Q: What does HSE06 give for interstitial H near the interface of HfO₂/SiO₂ on Si(001) (2.8 Å into the amorphous SiO2 from interface 3, the second interface of SiO2 with HfO2, bonded to 1 O at charge +1, bonded to 1 Si at charge -1) (remark: one site in one model)?
A: The net spin moment (charge state +1) is 0.00 μB, the length of the H atom's shortest bond, to O (charge state +1) is 0.976 Å and the intrinsic atomic orbital (IAO) charge of the H atom (charge state +1) is 0.40 e.

Q: What does HSE06 give for missing O atom with N added, near the boundary of amorphous Al₂O₃ on amorphous InGaZn₄O₇ (1.0 Å into the amorphous InGaZn4O7 from interface 1) (remark: one site in one model; shallow levels aren't counted; a nearby site is lower; a lower state of another sort isn't counted; includes a wider rearrangement of the stack; a more oxidized form may be more stable)?
A: The stable charge with the Fermi level at the VBM of amorphous InGaZn4O7 is 5 e.

Q: What does r2SCAN ΔSCF give for an O atom (neighbours Ga at 1.94 Å (which has 6 O), In at 2.19 Å (5 O), In at 2.22 Å (6 O), In at 2.27 Å (6 O); 2.46 Å from the defect) at interstitial H (charge -1; as H on metal; nearest metals In at 1.7 Å, In at 2.3 Å, Ga at 3.0 Å, In at 3.1 Å and Ga at 3.1 Å) in amorphous In-Ga oxide (In:Ga = 1:2) (remark: not checked against measurements; a learned potential made the glass; usually not the lowest form at this charge; without the cell's charged background, about 0.2 eV higher per unit of positive charge)?
A: The core-level O 1s binding-energy shift (relative to its element's mean in the defect-free film) is -0.87 eV.

Task: estimate the transition-state theory on HSE06-D3(BJ)//r2SCAN+rVV10 result for the etch step *GaCl2 + Cl2(g) → *GaCl2-Cl + Cl (on 1 P), where Cl is shared with Ga (Cl2 splitting its Cl-Cl bond; once the site has reacted with 2 Cl2) on bare (110)-oriented GaP substrate (1.25 nm² cell) (remark: not checked against measurements; a barrierless path may exist; a higher saddle may lie on the way; a lower path may exist; the molecule first splits at other atoms; the saddle covers only a later part of the step).
Answer: log10 of the rate constant of crossing the barrier in s⁻¹ (from the start of the path, 25 °C) 5.8, log10 of the rate constant of crossing the barrier in s⁻¹ (from the start of the path, 250 °C) 8.7 and log10 of the rate constant of crossing the barrier in s⁻¹ (from the start of the path, 600 °C) 10.2